Calculated properties

Crystal	Symmetry	Functional	Magnetic moment [μB/atom]
Li₆MgO	R-3m, rhombohedral	r2SCAN+rVV10	0.0
NaLaSnSe4	P21	r2SCAN	0.0
ArCl₂	Ibam, orthorhombic	r2SCAN+D3	0.0
KSbP₂S₆	P2₁, monoclinic	r2SCAN+rVV10	0.0
Ba₂NiPdH₆	Fm-3m, cubic	r2SCAN	0.0
Na₂PdP₂	Cmcm, orthorhombic	r2SCAN+rVV10	0.0
Ni₂BeH	I-4m2, tetragonal	r2SCAN	0.0
AlSiCN	P3m1	r2SCAN+rVV10	0.0